* zinc-blende boron nitride, Si_B-Si_B pair, charge +1, spin 1/2, about C2v symmetry, nucleus: N with 3 B at 1.55 to 1.57 Å and 1 Si at 1.70 Å, 1.7 Å from the atom with the most spin, mean of 4 alike: HSE06 hybrid DFT ¹⁴N isotropic hyperfine coupling constant 17.2 MHz, nitrogen-14 anisotropic hyperfine parameter (A∥ − a)/2 1.77 MHz, ¹⁴N NQCC -0.68 MHz, nuclear quadrupole coupling asymmetry η 0.13, site spin magnetisation (Voronoi-cell integration) 0.039 electrons, integrated s spin density inside the atomic PAW sphere 0.005 electrons